First-principles data

B3LYP-D4/C-PCM run on intermediate in the aqueous cleavage of the Si-H bond of SiH(SiH3)2-H (a cluster model of silicon) by water, 3 further explicit waters, in pure water, associative path; at this point: adduct finished: length of the Si–H bond to the leaving group = 1.495 Å, interatomic distance between Si and O in the new bond = 1.972 Å, angle subtended at the central atom by the added group and the leaving group = 84 degrees
B3LYP-D4/C-PCM run on second transition state in the aqueous cleavage of the Si-H bond of Si(OSiH3)3-H (a cluster model of silicon's native oxide) by HF, 3 further explicit waters, etchant at 1 mol/L, associative path; at this point: Si-H breaks and 2 H transfers finished: length of the Si–H bond to the leaving group = 1.747 Å, magnitude of the unstable-mode frequency = 895 cm^-1
B3LYP-D4/C-PCM run on the second transition state in the aqueous cleavage of the Si-H bond of Si(GeH3)(SiH3)2-H (a cluster model of SiGe) by F⁻, 3 further explicit waters, etchant at 1 mol/L, associative path; at this point: Si-H breaks and H transfer finished: length of the Si–H bond to the leaving group = 2.168 Å, magnitude of the unstable-mode frequency = 141 cm^-1
B3LYP-D4/C-PCM run on the second transition state in the aqueous cleavage of the Si-H bond of Si(OSiH3)(SiH3)(OH)-H (a cluster model of silicon with oxygen) by water, 3 further explicit waters, in pure water, associative path; at this point: Si-H breaks and H transfer finished: length of the Si–H bond to the leaving group = 1.737 Å, magnitude of the unstable-mode frequency = 954 cm^-1
B3LYP-D4/C-PCM run on the third transition state in the aqueous cleavage of the Si-H bond of Si(SiH3)(SnH3)(OH)-H (a cluster model of SiGeSn) by OH⁻, 3 further explicit waters, etchant at 1 mol/L, associative path; at this point: H transfer finished: length of the Si–H bond to the leaving group = 3.342 Å, magnitude of the unstable-mode frequency = 1059 cm^-1
ωB97X-D3(BJ) run on gaseous SiH(OH)2⁻, singlet, anion of: hydridodihydroxosilicon finished: silicon–hydrogen distance (centre to ligand) = 1.559 Å, center-to-ligand d_min(Si–O) = 1.743 Å, maximum centre-to-ligand Si–O distance = 1.757 Å, H-Si-O bond angle (min.) = 93 degrees, maximum H-Si-O angle = 98 degrees, bond angle ∠(O–Si–O) = 101 degrees
B3LYP-D4/C-PCM run on transition state in the aqueous cleavage of the Si-H bond of Si(GeH3)(SiH3)(OH)-H (a cluster model of SiGe) by water, 3 further explicit waters, in pure water, direct path with no adduct; at this point: Si-O forms, Si-H breaks and 3 H transfers finished: length of the Si–H bond to the leaving group = 1.714 Å, magnitude of the unstable-mode frequency = 638 cm^-1, silicon–oxygen separation along the forming bond = 1.708 Å, angle between the forming bond and the leaving-group bond = 85 degrees
B3LYP-D4/C-PCM run on transition state in the aqueous oxidation of the Si-H bond of Si(SiH3)3-H (a cluster model of silicon) by peracetic acid with HF, 3 further explicit waters, etchant at 1 mol/L, its parts already together, one-step oxidation; at this point: Si-O forms, H-O forms, Si-H breaks, O-O breaks and 4 H transfers finished: length of the Si–H bond to the leaving group = 1.597 Å, magnitude of the unstable-mode frequency = 806 cm^-1, silicon–oxygen separation along the forming bond = 2.846 Å, angle between the forming bond and the leaving-group bond = 15 degrees